Computed values

PBEsol+D3(BJ) predicts that CsBC (space group P-6m2) has an electronic density of states near the Fermi level (within about 0.2 eV) of 0.094 states/eV per atom, a Voigt–Reuss–Hill shear modulus of 87.22 GPa, a polycrystalline Young's modulus (Hill) of 210.4 GPa, a C11 of 363.2 GPa, a C12 of 106.0 GPa and a C13 of -3.09 GPa.
GGA-PBEsol predicts that AlAu4 (space group C2/m) (on the lattice of Zn4Al) has a mean nearest-neighbour distance of 2.585 Å and an average of the 12 shortest interatomic distances from the Au site of 2.759 Å.
LDA gives Cs2MgZnSTe2 (space group Cm) an orientationally averaged effective hole mass (harmonic average) of 0.535 m₀.
r²SCAN gives chalcopyrite AlCuS2 (+3% biaxial strain in the (110) plane, other dimensions held) a lowest Γ-point phonon frequency excluding acoustic modes (imaginary reported as negative) of 76.23 cm^-1.